DFT results

Compound; Symmetry; System; Theory; Remark; Workfunction [eV]
CuAgCo2; I4/mmm; (100) facet, film 3.6 angstroms in thickness; HISS; doubtful; 4.29